Simulation summary

trigonal SnMoS2Se2 (P3m1, No. 156), substitutional Sc on the Sn site (Sc_Sn), site fraction 1/4 / PBE+D3(BJ) / cell parameter a: 3.400 Å / lattice constant c: 12.31 Å / mean dopant-site bond length (CN = 6): 2.590 Å / relative variation of the volume per atom: -0.972 %
rhombohedral Ag2In(11-20) (R-3m, No. 166), slab thickness = 4.7 Å / MACE-MPA-0 (machine-learned potential) / γ_surf: 0.6 J/m²